Computed values

formula  case  theory  remark  result
α-cristobalite SiO2(101) slab with 4.9 single Si–OH groups per square nanometer of surface  reaction O-SiH2(NEt2)* + H2 → O-SiH3* + HNEt2 (co-reactant's ligand exchange; following O-H* + SiH2(NEt2)2 → O-SiH2(NEt2)* + HNEt2; the grafted Si is bonded to one O of the surface), 1.63 nm² supercell  r2SCAN+rVV10  -  highest occupied level of the slab (before the step, relative to vacuum) -6.24 eV; lowest unoccupied level of the slab (before the step, relative to vacuum) -1.05 eV; change in the cell's outward dipole (at the transition state, from the surface before the step) -0.41 e Å
free-standing Hf0.5Zr0.5O2 slab (parent phase: monoclinic P21/c, orientation: (-111), cation layers: 6)  alternating Hf and Zr planes, bare slab, 2 In replacing Hf plus 1 O vacancy per 44 Å² in-plane cell, dopants in the topmost cation layer  one-shot HSE06 on r2SCAN+rVV10 orbitals and geometries  not checked against measurements; the k-mesh can miss a band edge  ionisation energy (face near the dopants) 7.00 eV; ionisation energy (far face) 7.59 eV; electron affinity (face near the dopants) 2.99 eV; electron affinity (far face) 3.57 eV; calculated band gap (counting any surface states) 4.01 eV
hydroxyl-terminated wurtzite ZnO(0001) with bridging OH at a surface density of 5.6 nm⁻²  C atom (in C4H12GaN2; bonded to 3 H and N; C-N 1.47 Å; one of 2 alike) of the adsorbed product of the step O-H* + Ga(NMe2)3 → O-Ga(NMe2)2* + HNMe2, adsorption density 0.92 nm⁻²  r2SCAN+rVV10  the slab has an unscreened polarization field; the product may have lower forms  shortest bond length C-H 1.09 Å; longest bond length C-H 1.10 Å; height above the adsorbate-free surface's top heavy atom 1.4 Å
m-zirconium dioxide  Y–F defect pair (Y_{Zr}–F_{O}), charge -1, spin 1/2, on the O site with 3 Zr at a mean 2.09 Å, about C1 symmetry, nucleus: Y with 6 O at 2.16 to 2.34 Å and 1 F at 2.24 Å, part of the defect, 4.24 Å from the atom with the most spin  r2SCAN on HSE06 geometries  -  net spin on the atom (in its Voronoi cell) 0.000 electrons